Zn$_2$SeTe (R3m) | DFT-PBE (remark: without LO-TO splitting) | top optical phonon 200 cm-1